Computed values

Crystal, Space group, Case, Functional, Remark, Result
orthorhombic intermetallic Zr4AuCu, Cmmm, -, AM05, -, DOS near EF (about ±0.2 eV) 0.657 states/eV per atom
Ga3AlSb4, Amm2, -1.2% uniaxial strain along [001], DFT (PBEsol), -, E_strain 0.729 meV atom⁻¹; uniaxial stress (tension positive) -0.670 GPa
tetragonal Li3NbO4 (lithium niobium oxide), I4/mmm, (110) in-plane biaxial strain of +1.5%, r2SCAN meta-GGA, -, ε⊥ (normal to the (110) plane) -0.667 %
tetragonal BSi2Sb, I-42d, -, HSE06 hybrid DFT, doubtful, calculated minimum direct energy gap 0.265 eV
YN2, C2/c, -, BLYP, -, DOS near EF (about ±0.2 eV) 0.548 states/eV per atom
hexagonal-diamond Ge, P6_3/mmc, uniaxial [1-100] strain of +1.5%, DFT (PBEsol), -, E_strain 2.027 meV atom⁻¹; uniaxial stress (tension positive) 1.887 GPa
tetragonal intermetallic SrAu4ZnIn, I-4m2, -, SevenNet-l3i5 (machine-learned potential), -, stiffness matrix element C44 9.88 GPa; νH 0.428; polycrystalline longitudinal sound velocity 2.822 km/s; isotropic aggregate VS 1.003 km/s; Debye characteristic temperature from elastic data 122.9 K
tetragonal ordered ZnS0.4Te0.6, I-4m2, -, Stillinger-Weber (force field), -, mean atomic volume 24.9 Å^3/atom
orthorhombic Ca2SnTe3 (calcium tin telluride), Immm, uniaxial [010] strain of -2%, DFT-LDA, -, E_strain 4.886 meV atom⁻¹; uniaxial stress (tension positive) -2.662 GPa
WPtCu, P-6m2, on the lattice of NbPtCu, r2SCAN meta-GGA, -, DOS near EF (about ±0.2 eV) 0.394 states/eV per atom; average band velocity magnitude at EF 5.806 10⁵ m/s; orientationally averaged unscreened plasma frequency 5.349 eV; unscreened plasma energy in the basal plane 4.153 eV; ωp ∥ c 7.166 eV; ρ0λ averaged over transport directions 11.54 10⁻¹⁶ Ω m²
Ca2LaRuO6, P-1, -, DFT (PBEsol), not the ground state; without LO-TO splitting, highest-frequency Γ mode without LO–TO splitting 709 cm⁻¹
rhombohedral Cd3HgS2Se2, R3m, (10-10) in-plane biaxial strain of +1%, r²SCANh, -, mean atomic volume 27.3 Å^3/atom